First-principles data

## chd* → cyclo[CH2CHCHCHCHCH]* + H* over molybdenum (110) precovered with 1.7 C6H6 adsorbates per nm², 1.75 nm² cell, chd: 1,3-cyclohexadiene
harmonic transition-state theory on optB88-vdW//rev-vdW-DF2 results
remark: the same calculation in rev-vdW-DF2 missed its lab check on clean surfaces' barriers; any barrier to entering the layer is left out; may be too fast, as any rise to the separated fragments isn't counted
log10 of the unblocked reaction probability per gas-surface encounter at 300 °C (no blocking by the layer): 0.0

## RhCl(CO)2* → RhCl(CO)* + CO* on Rh(211) precovered with 5.6 Al atoms/nm², 1.07 nm² surface supercell
harmonic transition-state theory on RPBE//rev-vdW-DF2 results
remark: may be too fast, as any rise to the separated fragments isn't counted
log10 of the probability of reaction per surface impingement from the gas at 300 °C: 0.0

## elementary step CH3CH2I* → C2H5* + I* on I-covered Ru(0001) with 4.9 preadsorbed I atoms per nm², 1.02 nm² surface supercell
harmonic transition-state theory on optB88-vdW//rev-vdW-DF2 results
remark: the same calculation in rev-vdW-DF2 missed its lab check on clean surfaces' barriers; any barrier to entering the layer is left out; further bonds break past the saddle
log10 of the unblocked reaction probability per gas-surface encounter at 300 °C (no blocking by the layer): -0.1

## SiH3N(CH3)2* dissociation to N(CH3)2* and SiH3* on the Si-terminated TaSi2(10-12) surface at a precoverage of 7.9 Br nm⁻², 1.53 nm² surface supercell
harmonic transition-state theory on rev-vdW-DF2 results
remark: this method missed its lab check on clean surfaces' barriers; the layer has a lower arrangement that the search missed; the saddle has no imaginary mode on a rigid slab; the surface itself rearranges; the layer rearranges into a higher form than its reference, and a lower one may exist; may include a further rebuilding of the surface; a lower path, on which other bonds change too, may exist; may be too fast, as any rise to the separated fragments isn't counted
log10 of the unblocked reaction probability per gas-surface encounter at 300 °C (no blocking by the layer): -34.5

## the reaction N2H4* → NH2NH* + H* on Ir(111) precovered with 1.9 (EtCp) per nm², 1.61 nm² cell
harmonic transition-state theory on r²SCAN+rVV10//rev-vdW-DF2 results
remark: the same calculation in rev-vdW-DF2 missed its lab check on clean surfaces' barriers; any barrier to entering the layer is left out
log10 of the unblocked reaction probability per gas-surface encounter at 300 °C (no blocking by the layer): 0.0

## reaction Co(Me-amd)2* → Co(CH3NC(CH3)NCH2)(Me-amd)* + H* on Co/Si-terminated CoSi(100) precovered with 5.1 CH3 per nm², 1.56 nm² cell, Me-amd: N,N'-dimethylacetamidinate
harmonic transition-state theory on r²SCAN+rVV10//rev-vdW-DF2 results
remark: the same calculation in rev-vdW-DF2 missed its lab check on clean surfaces' barriers; the slab's lower magnetic state isn't used; may be too fast, as any rise to the separated fragments isn't counted; may be bound too weakly, as this method favours another spin
log10 of the unblocked reaction probability per gas-surface encounter at 300 °C (no blocking by the layer): 0.0

## reaction Sc(Me-amd)Cp2* → Sc(cyclo[CCHCHCHCH])(Me-amd)(Cp)* + H* on Al/Sc-terminated Al3Sc(111) precovered with 2.5 CH3CH(CH2)CH3 per nm², 2.03 nm² cell, Me-amd: N,N'-dimethylacetamidinate
harmonic transition-state theory on optB88-vdW//rev-vdW-DF2 results
remark: the same calculation in rev-vdW-DF2 missed its lab check on clean surfaces' barriers; any barrier to entering the layer is left out; may be too fast, as any rise to the separated fragments isn't counted
log10 of the unblocked reaction probability per gas-surface encounter at 300 °C (no blocking by the layer): -2.7

## reaction Mo(N(CH3)2)4* → Mo(CH3NCH2)(N(CH3)2)3* + H* on Si-terminated tetragonal MoSi2(112) precovered with 4.8 CH3 per nm², 1.65 nm² surface supercell
harmonic transition-state theory on RPBE//rev-vdW-DF2 results
remark: the barrier may be too high, as the path starts above the reactants' lowest state; may be too fast, as any rise to the separated fragments isn't counted
log10 of the unblocked reaction probability per gas-surface encounter at 300 °C (no blocking by the layer): -42.6

## reaction Si2H6* → 2 SiH3* on Si-terminated CoSi2(111) precovered with 3.4 (EtCp) per nm², 1.49 nm² surface supercell
harmonic transition-state theory on RPBE//rev-vdW-DF2 results
remark: the layer has a lower arrangement that the search missed; DFT didn't follow the whole path
log10 of the unblocked reaction probability per gas-surface encounter at 300 °C (no blocking by the layer): -35.3

## the reaction Ru(dmbd)(CO)3* → Ru(CO)3* + dmbd* on Al-terminated RuAl(100) precovered with 6.2 CH3 per nm², 1.61 nm² cell, dmbd: 2,3-dimethylbutadiene
harmonic transition-state theory on RPBE//rev-vdW-DF2 results
remark: a lower path may have been missed; DFT didn't follow the whole path; may be too fast, as any rise to the separated fragments isn't counted
log10 of the unblocked reaction probability per gas-surface encounter at 300 °C (no blocking by the layer): -31.8